r²SCAN+D3(BJ) gives Cs3KRb2Au3Cl3 in Cm, No. 8 (remark: without LO-TO splitting) a highest optical phonon frequency at Γ of 126 cm⁻¹. r²SCAN predicts that ordered Cd0.75Mg0.25Se0.25Te0.75 in Pmm2, No. 25 has a CBM effective mass of 0.13 m_0.